Calculated properties

At the GGA-PBEsol level, the Crᵢ-Va_Co associate in cubic cobalt disilicide (#225) (in a hole beside the vacant site) (remark: it's magnetic in only some functionals) shows a μ_Cr of the defect atom (local, > 0 if aligned with the cell moment) of 0.00 Bohr magnetons.